Computed values

We ran r²SCAN on Co4NbZr2Ge4 (Imm2) and found that its volume is 14.4 Å³ per atom.
We ran HISS on MoLaN2 (P4/mmm) and found that its volume is 14.1 Å³ per atom.
When CuHg2AlTe4 (Pmn21) is calculated with r²SCAN, the volume is 31.2 Å³ per atom.
When BiAuCaSe3 (P2_1/m) is calculated with PET-OMat-S (machine-learned potential), the volume is 26.1 Å³ per atom.